Computed values

Be$_{2}$LiNa$_{2}$F$_{7}$ (space group P-42$_{1}$m), (001) facet / r2SCAN+rVV10 / surface energy σ 0.5 J m-2
chalcopyrite BeGeP$_{2}$, (112) facet / r2SCAN meta-GGA (remark: may be polar) / surface energy σ 1.3 J m-2
RuMnSr$_{2}$O$_{6}$ (space group I4/m), (121) facet / r2SCAN meta-GGA / surface energy σ 1.3 J m-2
Sc5O2 (space group C2/c), (100) surface / r2SCAN meta-GGA / surface energy σ 1.4 J m-2
orthorhombic CaGeO$_{3}$ perovskite, (001) facet / r2SCAN meta-GGA / surface energy σ 1.3 J m-2
Ti$_{8}$C$_{4}$N (space group R-3m), (0001) facet / r2SCAN meta-GGA / surface energy σ 2.4 J m-2
CuTi$_{2}$Si$_{2}$ (space group C2/m), (20-1) facet / r2SCAN meta-GGA / surface energy σ 1.9 J m-2
GaScZnO$_{4}$ (space group P4$_{3}$22), (110) facet / r2SCAN+rVV10 (remark: may be polar) / surface energy σ 2.0 J m-2
BiAg$_{2}$O$_{3}$ (space group Pnn2), (112) facet / r2SCAN meta-GGA (remark: may be polar) / surface energy σ 0.7 J m-2
L21 InAg$_{2}$Pr, (311) facet / r2SCAN meta-GGA / surface energy σ 1.0 J m-2
Cd$_{2}$Na$_{7}$ (space group P-3m1), (01-12) facet / r2SCAN+rVV10 (remark: perhaps lowered by a distortion) / surface energy σ 0.3 J m-2
Pd4Cu3 (space group C2/m), (010) surface / r2SCAN meta-GGA / surface energy σ 1.6 J m-2
Sc3AlN2 (space group P63/mmc), (10-10) surface / r2SCAN meta-GGA / surface energy σ 1.4 J m-2
Sr8Bi4H2O (space group I4/mmm), (110) surface / r2SCAN meta-GGA / surface energy σ 0.6 J m-2
AlCoFe (space group P3m1), (11-20) facet / r2SCAN meta-GGA / surface energy σ 2.2 J m-2
AlGa$_{2}$AsSe$_{3}$ (space group Cm), (010) facet / r2SCAN meta-GGA / surface energy σ 0.5 J m-2
K3In4Bi4 (space group Immm), (103) surface / r2SCAN+rVV10 / surface energy σ 0.4 J m-2
AlGaMgTe$_{4}$ (space group I-4), (101) facet / r2SCAN meta-GGA (remark: may be polar) / surface energy σ 0.4 J m-2
TaInMg$_{2}$O$_{6}$ (space group R3), (01-15) facet / r2SCAN meta-GGA (remark: may be polar) / surface energy σ 1.6 J m-2
Th2Au3Al4Si2 (space group Cmmm), (170) surface / r2SCAN meta-GGA / surface energy σ 1.4 J m-2
Sc6Ni2N (space group P21/c), (11-1) surface, no spin / r2SCAN meta-GGA / surface energy σ 1.5 J m-2
RuTm$_{2}$ (space group I4/mcm), (310) facet / r2SCAN meta-GGA / surface energy σ 1.2 J m-2
Bi$_{2}$RhSr (space group Immm), (001) facet / r2SCAN+rVV10 / surface energy σ 0.7 J m-2
AgCd2AlS4 (space group Pmn21), (120) surface / r2SCAN meta-GGA / surface energy σ 0.4 J m-2